DFT results

Q: What does r2SCAN give for B2Cu2O6Sr (I4/mcm)?
A: The ΔHf is -2.10 eV atom⁻¹.

Task: estimate the r2SCAN result for GeP2Zn (P-4m2).
Answer: ΔHf -0.26 eV atom⁻¹
In experiments on GeP2Zn (I-42d), the formation enthalpy is -96.7 kJ/mol, or -0.251 eV/atom.

Q: What does r2SCAN give for Ba4O10Sn3 (I4/mmm)?
A: The ΔHf is -2.53 eV atom⁻¹.

Q: What does r2SCAN give for CNTi2 (P4/mmm)?
A: The ΔHf is -1.50 eV atom⁻¹.

Task: estimate the r²SCAN+U result for SrMn(BO3)2 (R-3).
Answer: ΔHf -2.65 eV atom⁻¹

Task: estimate the r2SCAN result for As2Co (Pnnm).
Answer: ΔHf -0.26 eV atom⁻¹
Measurements on it find a formation enthalpy of -22 kcal/mol (marcasite, 298 K).

Task: estimate the r2SCAN result for N3PSi (P2_1).
Answer: ΔHf -0.81 eV atom⁻¹

Q: What does r2SCAN give for C3Na3O9Y (Ama2)?
A: The ΔHf is -2.15 eV atom⁻¹.